Computed values

- aqueous-phase deprotonation step [Ge(C₂O₄)₂(H₂O)₂] → [Ge(C₂O₄)₂(OH)(H₂O)]⁻ + H⁺, ligand, in any protonation state: oxalate: LC-ωPBE-D3(BJ)/SMD//B3LYP-D4 with no outer waters and a literature proton hydration energy (remark: the same calculation in ωB97M-V/SMD missed its lab check; the method's mean absolute error on like measurements is 4.1 log units) acid dissociation exponent at 25 °C -7.6
- the aqueous equilibrium [Ca(C6H5O7)(H2O)5]⁻ ⇌ [Ca(C6H5O7)(OH)(H2O)3]²⁻ + H2O + H⁺, ligand, in any protonation state: citrate: r²SCAN-D4/SMD//B3LYP-D4 with 12 explicit outer waters (remark: the same calculation in ωB97M-V/SMD missed its lab check; the method's mean absolute error on like measurements is 2.6 log units) acid dissociation exponent at 25 °C 12.1
- dissociation of [Fe(H₃SiO₄)(H₂O)₅]⁺ into [Fe(H₃SiO₄)(OH)(H₂O)₄] and H⁺ in aqueous solution, ligand, in any protonation state: silicate: ωB97M-V/SMD//B3LYP-D4 with no outer waters and a literature proton hydration energy (remark: this method missed its lab check; the method's mean absolute error on like measurements is 4.1 log units) acid dissociation exponent at 25 °C 10.6, Δ_rG° at 25 °C 60.3 kJ mol⁻¹
- acid dissociation [Pt(C₃H₄N₂)(H₂O)₃]²⁺ ⇌ [Pt(C₃H₄N₂)(OH)(H₂O)₂]⁺ + H⁺ in water, ligand, in any protonation state: imidazole: ωB97M-V/SMD//B3LYP-D4 with no outer waters and a literature proton hydration energy (remark: this method missed its lab check; the method's mean absolute error on like measurements is 4.1 log units) acid dissociation exponent at 25 °C -1.9, Δ_rG° at 25 °C -11.1 kJ mol⁻¹
- dissociation of [Sc(C₆H₄O₂)(H₂O)₄]⁺ into [Sc(C₆H₄O₂)(OH)(H₂O)₃] and H⁺ in aqueous solution, ligand, in any protonation state: catecholate: ωB97M-V/C-PCM//B3LYP-D4 with no outer waters and a literature proton hydration energy (remark: the same calculation in ωB97M-V/SMD missed its lab check) acid dissociation exponent at 25 °C 2.6
- aqueous-phase deprotonation step [TiO(H₃SiO₄)₂(H₂O)₃] → [Ti(H₃SiO₄)₂(OH)₃(H₂O)]⁻ + H⁺, ligand, in any protonation state: silicate: ωB97M-V/C-PCM//B3LYP-D4 with no outer waters and a literature proton hydration energy (remark: the same calculation in ωB97M-V/SMD missed its lab check) acid dissociation exponent at 25 °C 2.3
- aqueous-phase process [Y(H₂PO₄)(H₂O)₇]²⁺ + H₂O → [Y(HPO₄)(H₂O)₈]⁺ + H⁺, ligand, in any protonation state: phosphate: r²SCAN-D4/SMD//B3LYP-D4 with no outer waters and a literature proton hydration energy (remark: the same calculation in ωB97M-V/SMD missed its lab check; the method's mean absolute error on like measurements is 4.0 log units) acid dissociation exponent at 25 °C 4.7
- the aqueous equilibrium [Ce(C6H6O7)(H2O)5]²⁺ ⇌ [Ce(C6H5O7)(H2O)5]⁺ + H⁺, ligand, in any protonation state: citrate: ωB97M-V/SMD//B3LYP-D4 with no outer waters and a literature proton hydration energy (remark: this method missed its lab check; the method's mean absolute error on like measurements is 4.1 log units) acid dissociation exponent at 25 °C -1.7, Δ_rG° at 25 °C -9.5 kJ mol⁻¹
- the aqueous equilibrium [TaOF2(OH)2(H2O)]⁻ ⇌ [TaOF2(OH)3]²⁻ + H⁺: r²SCAN-D4/SMD//B3LYP-D4 with 12 explicit outer waters (remark: the same calculation in ωB97M-V/SMD missed its lab check; the method's mean absolute error on like measurements is 2.6 log units) acid dissociation exponent at 25 °C 6.9
- formation of neutral [CeF₃(OH)(H₂O)₃] plus H₂O and H⁺ from the [CeF₃(H₂O)₅]⁺ cation in water: PBE0-D3(BJ)/SMD//B3LYP-D4 with no outer waters and a literature proton hydration energy (remark: the same calculation in ωB97M-V/SMD missed its lab check; the method's mean absolute error on like measurements is 4.1 log units) acid dissociation exponent at 25 °C 3.4
- the aqueous equilibrium [Ru(SO4)(H2O)5] ⇌ [Ru(SO4)(OH)(H2O)4]⁻ + H⁺, ligand, in any protonation state: sulfate: ωB97M-V/SMD//B3LYP-D4 with 12 explicit outer waters (remark: this method missed its lab check; the method's mean absolute error on like measurements is 1.6 log units) acid dissociation exponent at 25 °C 9.0, Δ_rG° at 25 °C 51.6 kJ mol⁻¹
- dissociation of [Cr(C₆H₄O₂)(H₂O)₄]⁺ into [Cr(C₆H₄O₂)(OH)(H₂O)₃] and H⁺ in aqueous solution, ligand, in any protonation state: catecholate: ωB97M-V/C-PCM//B3LYP-D4 with no outer waters and a literature proton hydration energy (remark: the same calculation in ωB97M-V/SMD missed its lab check) acid dissociation exponent at 25 °C 1.9
- aqueous-phase deprotonation step [As(C₃H₃O₄)(OH)₂] → [As(C₃H₂O₄)(OH)₂]⁻ + H⁺, ligand, in any protonation state: malonate: PBE0-D3(BJ)/SMD//B3LYP-D4 with no outer waters and a literature proton hydration energy (remark: the same calculation in ωB97M-V/SMD missed its lab check; the method's mean absolute error on like measurements is 4.1 log units) acid dissociation exponent at 25 °C 8.0
- aqueous-phase process [Ce(SO₄)(H₂O)₇]²⁺ + H₂O → [Ce(SO₄)(OH)(H₂O)₇]⁺ + H⁺, ligand, in any protonation state: sulfate: LC-ωPBE-D3(BJ)/SMD//B3LYP-D4 with no outer waters and a literature proton hydration energy (remark: the same calculation in ωB97M-V/SMD missed its lab check; the method's mean absolute error on like measurements is 4.1 log units) acid dissociation exponent at 25 °C -1.3
- reaction [Ca(SO₄)(H₂O)₇](aq) ⇌ [Ca(SO₄)(OH)(H₂O)₅]⁻(aq) + H₂O + H⁺(aq), ligand, in any protonation state: sulfate: r²SCAN-D4/SMD//B3LYP-D4 with 12 explicit outer waters (remark: the same calculation in ωB97M-V/SMD missed its lab check; the method's mean absolute error on like measurements is 2.6 log units) acid dissociation exponent at 25 °C 11.4
- the aqueous equilibrium [Ru(C2H7NO)2(H2O)2]³⁺ ⇌ [Ru(C2H6NO)(C2H7NO)(H2O)2]²⁺ + H⁺, ligand, in any protonation state: ethanolamine: r²SCAN-D4/SMD//B3LYP-D4 with 12 explicit outer waters (remark: the same calculation in ωB97M-V/SMD missed its lab check; the method's mean absolute error on like measurements is 2.6 log units; a structure keeps a stray imaginary mode) acid dissociation exponent at 25 °C -1.4
- aqueous-phase deprotonation step [Ge(C₃H₂O₄)₂(H₂O)₂] → [Ge(C₃H₂O₄)₂(OH)(H₂O)]⁻ + H⁺, ligand, in any protonation state: malonate: r²SCAN-D4/SMD//B3LYP-D4 with 12 explicit outer waters (remark: the same calculation in ωB97M-V/SMD missed its lab check; the method's mean absolute error on like measurements is 2.6 log units) acid dissociation exponent at 25 °C -0.6
- reaction [Ce(C₃H₂O₄)₂(H₂O)₄]⁻(aq) ⇌ [Ce(C₃H₂O₄)₂(OH)(H₂O)₂]²⁻(aq) + H₂O + H⁺(aq), ligand, in any protonation state: malonate: ωB97M-V/SMD//B3LYP-D4 with no outer waters and a literature proton hydration energy (remark: this method missed its lab check; the method's mean absolute error on like measurements is 4.1 log units) acid dissociation exponent at 25 °C 12.0, Δ_rG° at 25 °C 68.2 kJ mol⁻¹
- the aqueous equilibrium [Pb(C2H3O2)(H2O)3]⁺ ⇌ [Pb(C2H3O2)(OH)(H2O)] + H2O + H⁺, ligand, in any protonation state: acetate: r²SCAN-D4/SMD//B3LYP-D4 with 12 explicit outer waters (remark: the same calculation in ωB97M-V/SMD missed its lab check; the method's mean absolute error on like measurements is 2.6 log units) acid dissociation exponent at 25 °C 4.6
- formation of neutral [Co(C₂H₅O₇P₂)(H₂O)₃] plus H₂O and H⁺ from the [Co(C₂H₆O₇P₂)(H₂O)₄]⁺ cation in water, ligand, in any protonation state: 1-hydroxyethane-1,1-diphosphonate: PBE0-D3(BJ)/SMD//B3LYP-D4 with 12 explicit outer waters (remark: the same calculation in ωB97M-V/SMD missed its lab check; the method's mean absolute error on like measurements is 2.2 log units; a ligand is largely a radical, so the oxidation state is only formal) acid dissociation exponent at 25 °C -5.1
- the aqueous equilibrium [Hf(C2H5NO2)(OH)2(H2O)3]²⁺ ⇌ [Hf(C2H4NO2)(OH)2(H2O)3]⁺ + H⁺, ligand, in any protonation state: glycinate: ωB97M-V/SMD//B3LYP-D4 with 12 explicit outer waters (remark: this method missed its lab check; the method's mean absolute error on like measurements is 1.6 log units) acid dissociation exponent at 25 °C 4.5, Δ_rG° at 25 °C 25.6 kJ mol⁻¹
- proton dissociation step [Bi(NH₂OH)(H₂O)₇]^3+ <=> [Bi(NH₂OH)(OH)(H₂O)₆]^2+ + H^+ in water, ligand, in any protonation state: hydroxylamine: ωB97M-V/C-PCM//B3LYP-D4 with no outer waters and a literature proton hydration energy (remark: the same calculation in ωB97M-V/SMD missed its lab check) acid dissociation exponent at 25 °C -6.0
- aqueous-phase deprotonation [Zr(H₃SiO₄)(OH)(H₂O)₆]²⁺ → [Zr(H₃SiO₄)(OH)₂(H₂O)₃]⁺ + H⁺ + 2 H₂O, ligand, in any protonation state: silicate: ωB97M-V/C-PCM//B3LYP-D4 with no outer waters and a literature proton hydration energy (remark: the same calculation in ωB97M-V/SMD missed its lab check) acid dissociation exponent at 25 °C -9.1
- the aqueous equilibrium [La(C2H4NO2)(H2O)8]²⁺ ⇌ [La(C2H4NO2)(OH)(H2O)6]⁺ + H2O + H⁺, ligand, in any protonation state: glycinate: PBE0-D3(BJ)/SMD//B3LYP-D4 with 12 explicit outer waters (remark: the same calculation in ωB97M-V/SMD missed its lab check; the method's mean absolute error on like measurements is 2.2 log units) acid dissociation exponent at 25 °C 7.2
- dissociation of [Pd(C₅H₇O₂)(H₂O)₂]⁺ into [Pd(C₅H₇O₂)(OH)(H₂O)] and H⁺ in aqueous solution, ligand, in any protonation state: acetylacetonate: PBE0-D3(BJ)/SMD//B3LYP-D4 with 12 explicit outer waters (remark: the same calculation in ωB97M-V/SMD missed its lab check; the method's mean absolute error on like measurements is 2.2 log units) acid dissociation exponent at 25 °C 7.0
- the aqueous equilibrium [Cu(C3H4N2)2(H2O)4]²⁺ ⇌ [Cu(C3H4N2)2(OH)(H2O)2]⁺ + H2O + H⁺, ligand, in any protonation state: imidazole: LC-ωPBE-D3(BJ)/SMD//B3LYP-D4 with no outer waters and a literature proton hydration energy (remark: the same calculation in ωB97M-V/SMD missed its lab check; the method's mean absolute error on like measurements is 4.1 log units) acid dissociation exponent at 25 °C 6.9
- proton dissociation step [Cr(C₂H₈N₂)(H₂O)₄]^3+ <=> [Cr(C₂H₈N₂)(OH)(H₂O)₃]^2+ + H^+ in water, ligand, in any protonation state: ethylenediamine: r²SCAN-D4/SMD//B3LYP-D4 with 12 explicit outer waters (remark: the same calculation in ωB97M-V/SMD missed its lab check; the method's mean absolute error on like measurements is 2.6 log units) acid dissociation exponent at 25 °C -0.2
- reaction [FeCl₂(H₂O)₄](aq) ⇌ [FeCl₂(OH)(H₂O)₂]⁻(aq) + H₂O + H⁺(aq): ωB97M-V/SMD//B3LYP-D4 with no outer waters and a literature proton hydration energy (remark: this method missed its lab check; the method's mean absolute error on like measurements is 4.1 log units) acid dissociation exponent at 25 °C 6.5, Δ_rG° at 25 °C 37.0 kJ mol⁻¹
- acid dissociation [Ta(HPO₄)(OH)₄(H₂O)]⁻ ⇌ [TaO(HPO₄)(OH)₃(H₂O)]²⁻ + H⁺ in aqueous solution, ligand, in any protonation state: phosphate: r²SCAN-D4/SMD//B3LYP-D4 with 12 explicit outer waters (remark: the same calculation in ωB97M-V/SMD missed its lab check; the method's mean absolute error on like measurements is 2.6 log units) acid dissociation exponent at 25 °C 1.5
- acid dissociation [Pb(C₆H₆O₇)(H₂O)₅] ⇌ [Pb(C₆H₅O₇)(H₂O)₂]⁻ + H⁺ + 3 H₂O in water, ligand, in any protonation state: citrate: LC-ωPBE-D3(BJ)/SMD//B3LYP-D4 with no outer waters and a literature proton hydration energy (remark: the same calculation in ωB97M-V/SMD missed its lab check; the method's mean absolute error on like measurements is 4.1 log units) acid dissociation exponent at 25 °C -1.2
- acid dissociation [Al(C₂H₄NO₂)(H₂O)₄]²⁺ ⇌ [Al(C₂H₄NO₂)(OH)(H₂O)₃]⁺ + H⁺ in water, ligand, in any protonation state: glycinate: r²SCAN-D4/SMD//B3LYP-D4 with 12 explicit outer waters (remark: the same calculation in ωB97M-V/SMD missed its lab check; the method's mean absolute error on like measurements is 2.6 log units) acid dissociation exponent at 25 °C 2.3
- the aqueous equilibrium [Ba(C3H2O4)(H2O)8] ⇌ [Ba(C3H2O4)(OH)(H2O)5]⁻ + 2 H2O + H⁺, ligand, in any protonation state: malonate: ωB97M-V/SMD//B3LYP-D4 with no outer waters and a literature proton hydration energy (remark: this method missed its lab check; the method's mean absolute error on like measurements is 4.1 log units) acid dissociation exponent at 25 °C 15.5, Δ_rG° at 25 °C 88.4 kJ mol⁻¹